First-principles data

Compound  Symmetry  Case  Method  Remark  Result
Y2Zr3Zn2  R3m  (0001) surface, ending in half a plane of Zn over Y  DFT-r2SCAN  -  E_vac − EF 3.03 eV
Pt₃Pb₂Se₂(010) slab  Cmcm  terminated by PtSe₂ over Pb  DFT-r2SCAN  -  outward displacement of the outermost Se atoms relative to the slab centre 0.03 angstrom; outward displacement of the outermost Pt atoms relative to the slab centre -0.45 angstrom
Nb₃Bi(100) slab  Pm3̄n  terminated by half a plane of Nb over Nb₂Bi  DFT-r2SCAN  -  direction-averaged surface stress (tensile positive) 2.3 N/m
Hf₂S  P6₃/mmc  neutral S vacancy (VS), S-rich  DFT-r2SCAN  -  ΔEf 4.63 eV
C14H10N2O5Zn  P2/c  -  r²SCAN+rVV10  -  exfoliation energy without layer relaxation 35.1 meV/Å²; layer-to-layer distance in the crystal 6.38 angstrom; shortest interatomic distance between layers 1.63 angstrom
In2Ti2O7  C2/m  Nb on Ti's site  r²SCAN with HSE06 band edges  further charges may be stable  N_unpaired (q = +1) 0.00; N_unpaired (q = 0) 1
ordered crystalline InGaZnO₄  P2/m  Si interstitial migration, +4 charge state  DFT-r2SCAN  In r2SCAN a form with the displaced host atom further from the guest, or the host further rearranged, lies up to 0.4 eV below the lowest compact form  barrier to migration in the [0 1 0] direction 1.97 eV; Em in the (0 0 1) plane (upper bound) 2.41 eV; 3D migration energy Em (upper bound) 3.04 eV
GaAl₃O₆  P1̄  native O interstitial (Oᵢ)  r²SCAN with HSE06 band edges  further charges may be stable  emission bandwidth at 300 K for hole capture by a center of charge -1 0.84 eV
LaNi₂B₂C(101) slab  I4/mmm  terminated by half a plane of La over Ni  DFT-r2SCAN  -  direction-averaged surface stress (tensile positive) 0.9 N/m
wurtz-stannite Ag₂CdGeS₄  -  Cr-for-Ge substitution (CrGe)  r²SCAN with HSE06 band edges  -  zero-phonon line (ZPL) for electron capture at q = +1 1.38 eV; relaxation energy for electron capture in charge state +1 0.15 eV; emission peak energy for radiative electron capture in charge state +1 1.23 eV; emission bandwidth at 300 K for electron capture by a center of charge +1 0.21 eV
Ba₂TmCu₃O₆(101) slab  P4/mmm  terminated by CuO over Ba, from the bulk band edges  DFT-r2SCAN  4f levels left out  electron affinity χ 3.49 eV
Li₈TaNb₇O₂₄  R3  Ti-for-Ta substitution (TiTa)  r²SCAN with HSE06 band edges  further charges may be stable  N_unpaired (q = +3) 0.00; N_unpaired (q = +2) 1; N_unpaired (q = -1) 0.00